Simulation summary

We ran ωB97M-V/SMD//B3LYP-D4 on the first transition state in the aqueous cleavage of the Al-N bond of Al(OH)2(H2O)-NHAl(OH)2(H2O) (a cluster model of AlN) by NH2OH (by its O) (3 further explicit waters, etchant at 1 mol/L, a path on which the metal first binds the new group; at this point: Al-O forms) and found that its Al-N Wiberg bond order (bond to the leaving group) is 0.44, its intrinsic atomic orbital charge on the central Al is 1.48 e, its intrinsic atomic orbital charge on the leaving N is -1.05 e and its Al-O Wiberg bond order (forming bond) is 0.15.